Calculated properties

1. a-AlSiCaOx (Al:Si:Ca = 57:36:7): r2SCAN+rVV10 (remark: a learned potential made the glass; this method failed its lab check; its conductivities tend to be low) thermal conductivity at 600 K from Allen-Feldman theory 1.27 W/mK
2. a-As–Se–S (22 at.% As, 49 at.% Se and 29 at.% S): r2SCAN+rVV10 (remark: a learned potential made the glass; this method failed its lab check; its conductivities tend to be low) thermal conductivity at 100 K from Allen-Feldman theory 0.123 W/mK, thermal conductivity at 150 K from Allen-Feldman theory 0.129 W/mK, thermal conductivity at 200 K from Allen-Feldman theory 0.132 W/mK, thermal conductivity at 250 K from Allen-Feldman theory 0.133 W/mK, thermal conductivity at 400 K from Allen-Feldman theory 0.134 W/mK, thermal conductivity at 500 K from Allen-Feldman theory 0.135 W/mK
3. a-Ge–As–Te–Se (24 at.% Ge, 10 at.% As, 42 at.% Te and 24 at.% Se): r2SCAN+rVV10 (remark: a learned potential made the glass; this method failed its lab check; its conductivities tend to be low) thermal conductivity at 600 K from Allen-Feldman theory 0.129 W/mK
4. a-GeAsSbTe (atomic ratio Ge:As:Sb:Te = 20:30:20:30): r2SCAN+rVV10 (remark: a learned potential made the glass; this method failed its lab check; its conductivities tend to be low) thermal conductivity at 100 K from Allen-Feldman theory 0.136 W/mK, thermal conductivity at 150 K from Allen-Feldman theory 0.142 W/mK, thermal conductivity at 200 K from Allen-Feldman theory 0.144 W/mK, thermal conductivity at 250 K from Allen-Feldman theory 0.146 W/mK, thermal conductivity at 400 K from Allen-Feldman theory 0.147 W/mK, thermal conductivity at 500 K from Allen-Feldman theory 0.147 W/mK